First-principles data

[r2SCAN meta-GGA] Co2ZrSi2 (space group I4/mmm), Ag(Zr) center, sublattice concentration 1/5: lattice constant a = 3.727 Å, lattice constant c = 9.595 Å, mean distance from the doped site to its 16 nearest neighbours = 2.964 Å, change in volume per atom = 0.370 %
[HSE06 hybrid DFT] BaPbCl4(1 0 1) surface (space group P4/mmm), 12.2 Å thick: electron affinity = 3.4 eV
[BLYP] A15 Mo3Al (space group Pm-3n), Co(Mo) center, doped with 4.17% cobalt: density of states within about 0.4 eV of the Fermi level = 0.556 states/eV per atom
[PBEsol+D3] Ga2SeS, V(Ga)⁰ center (next to 1 Ga, 2 S and 1 Se) in a sheet, 32-atom host supercell (remark: doubtful): work function = 5.4 eV
[GGA-PBEsol] Ba3SrCa2(1 1 0) surface (space group P4/mmm), 6.6 Å thick: surface energy = 0.4 J/m2
[HSEsol] KPrS2(11-20) surface (space group R-3m), 4.1 Å thick (remark: doubtful: this k-mesh is coarse for a metal): ionization energy = 5.5 eV
[r2SCAN meta-GGA] Zr2Zn3Al3 (space group Pmmm), Hf(Zr) center, sublattice concentration 1/8: density of states within about 0.4 eV of the Fermi level = 0.272 states/eV per atom
[r2SCAN+D3(BJ)] MgPbBr4 (space group P2/m): calculated band gap = 3.3 eV
[rev-vdW-DF2] Ta11Nb(0 1 0) surface (space group Cmmm), 7.0 Å thick (remark: doubtful: it includes the strain energy of another functional's geometry): surface energy = 2.7 J/m2
[PET-OMat-S (machine-learned potential)] SrRhNiGa2 (space group I-4m2), Pt substituting for Rh, 1 in 5: substitution energy = -0.4 eV
[PET-MAD-S 1.6 (machine-learned potential)] MgTiZn (space group P4/nmm): elastic constant C44 = 56.71 GPa, Poisson's ratio (Hill average) = 0.262, longitudinal speed of sound in a polycrystal = 5.131 km/s, transverse speed of sound in a polycrystal = 2.912 km/s, elastic Debye temperature = 370.1 K
[GGA-PBEsol] Zr5Zn(1 1 0) surface (space group P4/mmm), 6.7 Å thick: work function = 4.0 eV